Calculated properties

Compound  Symmetry  Theory  Remark  Result
Fe₆Ge₆Ni  Immm, orthorhombic  DFT (r2SCAN)  -  electronic density of states near the Fermi level (within about 0.4 eV) 0.499 states/eV per atom; spin polarisation of the electronic states near the Fermi level -38.53 %; maximum local spin moment 2.417 μB
ordered Ge₀.₇₅Sn₀.₂₅Se₀.₂₅Te₀.₇₅  R3m, rhombohedral  hybrid DFT (HSE06)  doubtful: it includes the strain energy of another functional's geometry  ΔH_f -0.1 eV atom⁻¹